Computed values

third transition state in the aqueous cleavage of the Si-F bond of Si(OH)2F-F by water, 3 further explicit waters, in pure water, associative path; at this point: Si-F breaks and 2 H transfers
functional: B3LYP-D4/C-PCM
internuclear distance of the scissile Si–F bond to the leaving group: 2.271 Å
imaginary frequency magnitude: 184 cm^-1

transition state for WF₆ + SiCl(OSiH₃)₃ → WClF₅ + SiF(OSiH₃)₃ in the gas phase, singlet path; second reactant: a molecular model of a chloride; surface modeled: silica
functional: ωB97X-D3(BJ)
interatomic distance R(Si-F) of the incipient bond: 1.81 Å
Mayer bond order of the forming Si-F bond: 0.59

gaseous SiF4, name: silicon tetrafluoride
functional: ωB97X-D3(BJ)
central atom–ligand distance d(Si–F): 1.568 Å
smallest angle subtended at silicon by two bonded fluorine atoms: 109 °
widest F–Si–F angle: 110 °

second transition state in the aqueous cleavage of the Si-F bond of Si(OSiH3)(OH)2-F (a cluster model of fluorinated SiO2) by water (helped by HF), 3 further explicit waters, etchant at 1 mol/L, associative path; at this point: Si-F breaks and H transfer
functional: B3LYP-D4/C-PCM
internuclear distance of the scissile Si–F bond to the leaving group: 2.169 Å
imaginary frequency magnitude: 143 cm^-1

gaseous SiF3(NEt2)⁺, doublet, cation of: (diethylamino)trifluorosilane
functional: ωB97X-D3(BJ)
central atom–ligand distance d(Si–F): 1.556 Å
Si-N internuclear distance: 1.803 Å
smallest angle subtended at silicon by two bonded fluorine atoms: 112 °
widest F–Si–F angle: 113 °
min ∠F-Si-N: 105 °
∠(F–Si–N)_max: 107 °

gas-phase ligand-exchange reaction RuOF₄ + Si₂H₆ → RuH(O)F₃ + SiH₃SiH₂F
functional: ωB97X-D3(BJ)
Si–F internuclear separation for the new bond in the second-listed product: 1.61 Å
Mayer bond order (MBO) of the newly formed Si–F bond in the second product: 1.06
partial atomic charge (Hirshfeld) of the reaction-center Si in product 2: 0.33 e

gaseous SiF4(NHMe2)
functional: PBE0-D3(BJ)
central-atom-to-ligand Si-F distance: 1.601 Å
central-atom-to-ligand Si-N distance: 2.066 Å
IAO atomic charge at the Si center: 2.02 e
Bader charge of the central Si atom: 3.33 e

gaseous SiF4(OMe2)
functional: PBE0-D3(BJ)
central-atom-to-ligand Si-F distance: 1.564 Å
central-atom-to-ligand Si-O distance: 2.695 Å
IAO atomic charge at the Si center: 2.13 e
Bader charge of the central Si atom: 3.35 e

entrance-channel complex of the gas-phase NbF₅ + SiH₃N(CH₃)₂ → Nb(N(CH₃)₂)F₄ + SiH₃F exchange reaction, spin-zero state
functional: ωB97X-D3(BJ)
Si-F internuclear distance for the bond formed in going from reactants to products: 2.77 Å
Si–F Mayer BO (bond made in the reaction): 0.05

the product complex of the gas-phase ligand exchange TaF5 + SiH2I2 → TaF4I + SiH2FI, singlet
functional: ωB97X-D3(BJ)
Si-F internuclear distance for the bond formed in going from reactants to products: 1.66 Å
Si–F Mayer BO (bond made in the reaction): 0.84

transition state for formation of SiH₃SiF₃ and SiH₃F from SiF₄ and Si₂H₆ by homogeneous vapor-phase silylation, singlet reaction channel
functional: ωB97X-D3(BJ)
interatomic distance R(Si-F) of the incipient bond: 1.90 Å
Mayer bond order of the forming Si-F bond: 0.49

gaseous SiF3(OSiH3), name: trifluoro(siloxy)silane
functional: ωB97X-D3(BJ)
central atom–ligand distance d(Si–F): 1.577 Å
central atom–ligand distance d(Si–O): 1.591 Å
F-Si-F angle (at the central atom): 108 degrees
smallest F-Si-O angle (at the central atom): 110 degrees
largest F-Si-O angle (at the central atom): 111 degrees

second transition state in the aqueous cleavage of the Si-F bond of Si(SiH3)3-F (a cluster model of silicon after a halogen's etch) by OH⁻, 3 further explicit waters, etchant at 1 mol/L, associative path; at this point: Si-F breaks
functional: B3LYP-D4/C-PCM
internuclear distance of the scissile Si–F bond to the leaving group: 2.183 Å
imaginary frequency magnitude: 107 cm^-1

fourth transition state in the aqueous cleavage of the Si-F bond of SiF3-F by HO2⁻ (keeping its O-O bond), 3 further explicit waters, etchant at 1 mol/L, associative path; at this point: Si-F breaks and 3 H transfers
functional: B3LYP-D4/C-PCM
internuclear distance of the scissile Si–F bond to the leaving group: 2.234 Å
imaginary frequency magnitude: 160 cm^-1

gas-phase ligand-exchange TS for SiF₄ + SiH₂Cl₂ → SiClF₃ + SiH₂ClF, singlet reaction channel
functional: ωB97X-D3(BJ)
interatomic distance R(Si-F) of the incipient bond: 1.82 Å
Mayer bond order of the forming Si-F bond: 0.61

the first intermediate in the aqueous cleavage of the Si-F bond of Si(OH)2F-F by acid hydrolysis with H3O⁺, 3 further explicit waters, etchant at 1 mol/L, associative path; at this point: adduct
functional: B3LYP-D4/C-PCM
internuclear distance of the scissile Si–F bond to the leaving group: 1.626 Å